r2SCAN run on Zr3N (R-3c), face: (0 1 2) finished: (012) surface energy (lowest-energy termination) = 1.82 J m-2